Calculations on polar orthorhombic (Pca21) Hf0.75Zr0.25O2 with Ca on 3.12% of the cation sites and compensating vacancies on 1.56% of the O sites (stress-free, one quasi-random Hf23Zr8CaO63 cell, uniform polarization reversal with the polar and spacer layers swapping roles) with r²SCAN+rVV10 (remark: not checked against measurements; another path to the same state is lower) yield a polarization switching barrier of 101.4 meV per formula unit.
Calculations on a Zr–vacancy defect pair (Zr_Ga–V_O) in monoclinic Ga₂O₃ (on an Ga site with 6 O neighbours (mean 2.00 Å) and an O site with 4 Ga neighbours (mean 2.01 Å), total moment 1 μB at q = +2 and 0 μB at q = +1, metastable geometry at q = +2 and +1) with HISS (remark: one charge is never the lowest (negative U); the pair isn't bound at some charges; such values missed their lab check) yield an E(q = +2, R_eq of q = +1) − E(q = +2, R_eq of q = +2) of 1.34 eV, a Huang–Rhys factor S for relaxation in charge state +2 from the geometry of charge state +1 of 45, an effective harmonic phonon energy of the q = +2 potential energy curve in the +2/+1 configuration coordinate diagram of 25 meV, an E(q = +1, R_eq of q = +2) − E(q = +1, R_eq of q = +1) of 1.35 eV, a Huang–Rhys factor S for relaxation in charge state +1 from the geometry of charge state +2 of 41 and an effective harmonic phonon energy of the q = +1 potential energy curve in the +2/+1 configuration coordinate diagram of 29 meV.
Calculations on a surface Ta atom (bonded to H and 10 Ta, and to C and Al of the adsorbate; 0.1 Å above the adsorbate-free surface's top heavy atom) beside reacted AlMe2Cl (split into C2H5Al (on Ta), H (on Ta) and Cl (on Ta)) on bare Ta(110) (coverage 0.81 per nm²) with r²SCAN ΔSCF on r²SCAN+rVV10 geometries (remark: its lab check passed, but had no case like this; other products may be lower) yield a Ta 4f7/2 binding energy (referenced to the Fermi level, calibrated to one measured line) of 22.20 eV, a Ta 4f7/2 BE shift from the substrate signal of 0.63 eV, an initial-state contribution to the Ta 4f7/2 core-level shift relative to the substrate peak of 0.64 eV and a final-state term of ΔE_B(Ta 4f7/2) relative to the substrate peak of -0.01 eV.
With ωB97M-V//ωB97X-D3(BJ), we obtain for the gas-phase formation of Co(HCOO)Cl and HCl from CoCl₂ and HCOOH by protonolysis (remark: this method missed its lab check on transition metals' reaction enthalpies) an enthalpy of reaction at 298 K of 3.1 kJ/mol, a Gibbs free energy change for the reaction at 100 °C and 1 bar of 7.0 kJ/mol, a Gibbs free energy change for the reaction at 200 °C and 1 bar of 7.8 kJ/mol, a Gibbs free energy change for the reaction at 300 °C and 1 bar of 8.5 kJ/mol and a Gibbs free energy change for the reaction at 400 °C and 1 bar of 9.1 kJ/mol.
With PBEsol on HSE06 geometries, we obtain for a Mn–Zn defect pair (Mn_Ga–Zn_Ga) in wurtzite GaN [P6₃mc] (charge +1, spin 1, about Cs symmetry, nucleus: Zn with 4 N at 1.99 to 2.18 Å, part of the defect, 3.24 Å from the atom with the most spin) a ⁶⁷Zn electric quadrupole coupling e²qQ/h of 31.1 MHz and a spin-up minus spin-down electron count in the atom's Voronoi cell of 0.008 electrons.
Calculations on C grain-boundary diffusion in bcc Mo, Σ9 (114)/[11̄0] symmetric tilt boundary with r2SCAN meta-GGA (remark: this method missed its lab check) yield an E(substitutional C) − E(most stable C state there) of 2.40 eV and an E(C_i) − E(most stable C state there) of 0.00 eV.
Calculations on CH₂C(CH₂)NH₂ adsorbate on Al/Cu-terminated η2-CuAl(001) slab (axes b < c < a) with r²SCAN+rVV10//rev-vdW-DF2 (remark: the same calculation in rev-vdW-DF2 missed its lab check) yield a formation energy taking CH₄(g), NH₃(g) and H₂(g) as reference states of 2.05 eV.
With DFT (PBEsol), we obtain for perovskite-type BaTiO₃ in which lanthanum replaces 1 of the barium atoms and aluminum replaces 1 of the titanium atoms in 8 formula units (one special quasirandom structure, stress-free) (remark: not checked against measurements) a ΔE_f w.r.t. 0.875 BaTiO₃ + 0.125 LaAlO₃ (both perovskite) of 75.0 meV per formula unit.
With rev-vdW-DF2, we obtain for SiH₃N(CH₃)₂ on EtCp-covered Ni/Si-terminated NiSi(111) (1.9 EtCp per nm²) (lateral cell area: 1.54 nm²) (remark: this method missed its lab check on clean surfaces) an E_ad (negative = bound) of -0.74 eV.
With r2SCAN meta-GGA, we obtain for an O atom (bonded to 1 Ga and 3 Zn; 2.88 Å from the defect) at interstitial H (charge -1; as a hydroxyl; nearest metals Zn at 2.2 Å, Zn at 2.3 Å, Ga at 2.4 Å, Ga at 2.5 Å and Zn at 2.6 Å) in gallium zinc oxide (amorphous, 1 Ga per 1 Zn) (remark: not checked against measurements; a learned potential made the glass; metals trap two of the electrons; includes a lasting rearrangement of the glass; without the cell's charged background, about 0.2 eV higher per unit of positive charge; with the core hole its sign may differ) an initial-state O 1s core-level binding energy shift relative to the O average in the defect-free film of 0.01 eV and an initial-state O 1s core-level binding energy shift relative to the same atom in the defect-free structure of -0.29 eV.
Calculations on zirconium carbide (ZrC) [Fm3̄m] (tensile loading in the [111] direction, uniaxial stress state) with DFT (PBEsol) (remark: the same calculation in r2SCAN missed its lab check; in r2SCAN an instability sets in before the peak) yield an ideal tensile strength (first maximum of the true stress) of 78.3 GPa.
Calculations on the reaction Al* + F* + H2O(g) → Al(OH)* + HF(g) at a top Al atom (originally bonded to 3 F and 3 O) on fluorinated alpha-Al₂O₃(0001), 10.2 F/nm² (1.37 nm² cell of a rebuilt version of the surface) with r²SCAN+rVV10 (remark: not checked against measurements; the surface has many rebuilt forms, and lower ones may exist) yield a reaction energy of ligand uptake of -0.18 eV.
Calculations on an In atom (bonded to 6 O; 3.67 Å from the defect) at an O vacancy (charge +2; the missing O was bonded to 1 In and 2 Zn; nearest metals Zn at 2.0 Å, Zn at 2.1 Å, In at 2.3 Å, Zn at 3.2 Å and In at 3.6 Å) in indium zinc oxide (amorphous, 5 In per 1 Zn) with LAK on r²SCAN geometries (remark: such values missed their lab check, which had only other elements; a learned potential made the glass) yield a ¹¹⁵In quadrupole coupling C_Q (eQV_zz/h) of 212 MHz.
Calculations on outward diffusion of N at the Si/Ti-terminated Ti5Si3(0001) surface (the most weakly bound atom of an adsorbed layer of 4.2 N atoms/nm² (2 per cell), with the others left on the surface, from its most stable site 2.15 to 4.3 Å deep to that up to 2.15 Å deep) with r²SCAN+rVV10 on rescaled rev-vdW-DF2 geometries (remark: not checked against measurements; the slab may have a lower magnetic state) yield an overall activation energy (no ZPE) of 3.50 eV.
Calculations on SiH₃ on Si-terminated PtSi(011) (cell axes b < a < c) pre-covered with 17.7 Pt/nm² (lateral cell area: 1.58 nm²) with rev-vdW-DF2 (remark: a bond is so stretched that an adsorbate may be little more than its pieces) yield a d(Si_ads–Pt_surf), shortest of 2.29 Å, a d(H_ads–Pt_surf), shortest of 1.64 Å and a length of the longest Si-H bond within the adsorbed species of 1.57 Å.
Calculations on CH₃CH₂CH₂CH₂* → CH₃CH₂CHCH₂* + H* on Ir(100) with r²SCAN+rVV10//rev-vdW-DF2 (remark: the same calculation in rev-vdW-DF2 missed its lab check) yield a forward activation barrier from the adsorbed reactant of 0.19 eV.